Task: estimate the harmonic transition-state theory on optB88-vdW//rev-vdW-DF2 result for SiCl2I* → SiCl2* + I* on Co/Si-terminated CoSi(100) (remark: the same calculation in rev-vdW-DF2 missed its lab check on barriers).
Answer: log10 of the forward rate constant in s⁻¹ (200 °C) 11.2, log10 of the forward rate constant in s⁻¹ (300 °C) 11.6, log10 of the forward rate constant in s⁻¹ (400 °C) 11.8 and log10 of the backward rate constant in s⁻¹ (300 °C, per site at unit coverages) 13.1

Task: estimate the harmonic transition-state theory on rev-vdW-DF2 result for Al(CH3)3Br* + MoO2Br* → Al(CH3)2Br* + MoO2(CH3)Br* on Mo(110) (remark: this method missed its lab check on barriers; an adsorbate has partly split; a pose with a barely broken bond is lower; the path may rise further; only an estimate, as no saddle converged; a reactant or product has no intact minimum; further bonds break past the saddle).
Answer: log10 of the forward rate constant in s⁻¹ (200 °C, per site at unit coverages) 1.6, log10 of the forward rate constant in s⁻¹ (300 °C, per site at unit coverages) 3.4 and log10 of the forward rate constant in s⁻¹ (400 °C, per site at unit coverages) 4.6

Task: estimate the harmonic transition-state theory on RPBE//rev-vdW-DF2 result for the reaction CH3C(C)C(CH2)O* → CH3C(C)C(CH)O* + H* on Ru(0001).
Answer: log10 of the forward rate constant in s⁻¹ (200 °C) 6.6, log10 of the forward rate constant in s⁻¹ (300 °C) 7.8, log10 of the forward rate constant in s⁻¹ (400 °C) 8.6 and log10 of the backward rate constant in s⁻¹ (300 °C, per site at unit coverages) 4.5

Task: estimate the harmonic transition-state theory on rev-vdW-DF2 result for the reaction BF2* → BF* + F* on Rh(211) (remark: this method missed its lab check on barriers).
Answer: log10 of the forward rate constant in s⁻¹ (200 °C) 4.0, log10 of the forward rate constant in s⁻¹ (300 °C) 5.5, log10 of the forward rate constant in s⁻¹ (400 °C) 6.6 and log10 of the backward rate constant in s⁻¹ (300 °C, per site at unit coverages) 4.8

Q: What does harmonic transition-state theory on rev-vdW-DF2 give for the reaction CHCF2* → CCF2* + H* on Ir(111) (remark: this method missed its lab check on barriers)?
A: The log10 of the forward rate constant in s⁻¹ (200 °C) is 9.6, the log10 of the forward rate constant in s⁻¹ (300 °C) is 10.2, the log10 of the forward rate constant in s⁻¹ (400 °C) is 10.7 and the log10 of the backward rate constant in s⁻¹ (300 °C, per site at unit coverages) is 7.7.